Calculated properties

According to PET-OMat-S (machine-learned potential), cubic ZnPd3Cu4 [Im-3m] (remark: doubtful: the cell and its end members may not have kept one structure) has an enthalpy of mixing ΔH_mix from the Pm-3m end members PdCu and ZnCu of -39.63 meV atom⁻¹.
According to r²SCAN, tetragonal ZnPdCu2 [P4/mmm] (remark: doubtful: the cell and its end members may not have kept one structure) has an enthalpy of mixing ΔH_mix from the Pm-3m end members PdCu and ZnCu of -157.4 meV atom⁻¹.